First-principles data

Calculations on 99Ru Mössbauer spectroscopy of YNiRuB₂ [I4̄m2] with DFT-r2SCAN yield a Ru isomer shift relative to Ru metal of 0.04 mm/s, a nuclear quadrupole coupling constant of ruthenium of 0.52 mm/s, an EFG tensor eigenvalue Vzz for Ru of 6.72 ×10²¹ V/m² and an asymmetry parameter of the electric field gradient at Ru of 0.00.
Calculations on 99Ru Mössbauer spectroscopy of TiNiRuIr [Pmmm] with DFT-r2SCAN yield a Ru isomer shift relative to Ru metal of -0.02 mm/s, a nuclear quadrupole coupling constant of ruthenium of 0.25 mm/s, an EFG tensor eigenvalue Vzz for Ru of 3.17 ×10²¹ V/m² and an asymmetry parameter of the electric field gradient at Ru of 0.68.
Calculations on the 99Ru Mössbauer spectrum of C20H8F12N2O8Ru2 [P-1] with r2SCAN+rVV10 yield a Ru isomer shift relative to Ru metal of -0.56 mm/s, a nuclear quadrupole coupling constant of ruthenium of 0.55 mm/s, an EFG tensor eigenvalue Vzz for Ru of 7.04 ×10²¹ V/m² and an asymmetry parameter of the electric field gradient at Ru of 0.20.
With DFT-r2SCAN, we obtain for the 99Ru Mössbauer spectrum of Sr3NiRu2O9 [P-3m1] a Ru isomer shift relative to Ru metal of 0.03 mm/s, a nuclear quadrupole coupling constant of ruthenium of -0.06 mm/s, an EFG tensor eigenvalue Vzz for Ru of -0.78 ×10²¹ V/m² and an asymmetry parameter of the electric field gradient at Ru of 0.00.
With DFT-r2SCAN, we obtain for the 99Ru Mössbauer spectrum of ScRu2Ge [P4/mmm] a Ru isomer shift relative to Ru metal of -0.48 mm/s, a nuclear quadrupole coupling constant of ruthenium of -0.32 mm/s, an EFG tensor eigenvalue Vzz for Ru of -4.17 ×10²¹ V/m² and an asymmetry parameter of the electric field gradient at Ru of 0.93.
Calculations on 99Ru Mössbauer spectroscopy of Ru₂ZnSi [Cmcm] with DFT-r2SCAN yield a Ru isomer shift relative to Ru metal of -0.40 mm/s, a nuclear quadrupole coupling constant of ruthenium of 0.13 mm/s, an EFG tensor eigenvalue Vzz for Ru of 1.65 ×10²¹ V/m² and an asymmetry parameter of the electric field gradient at Ru of 0.83.
With r2SCAN+rVV10, we obtain for 99Ru Mössbauer spectroscopy of KHg₂RuCl₈ [P1̄] a Ru isomer shift relative to Ru metal of -0.58 mm/s, a nuclear quadrupole coupling constant of ruthenium of -1.41 mm/s, an EFG tensor eigenvalue Vzz for Ru of -18.3 ×10²¹ V/m² and an asymmetry parameter of the electric field gradient at Ru of 0.05.
With DFT-r2SCAN, we obtain for 99Ru Mössbauer spectroscopy of CuRuO₃ [Im3̄] a Ru isomer shift relative to Ru metal of -0.29 mm/s, a nuclear quadrupole coupling constant of ruthenium of -0.04 mm/s, an EFG tensor eigenvalue Vzz for Ru of -0.47 ×10²¹ V/m² and an asymmetry parameter of the electric field gradient at Ru of 0.00.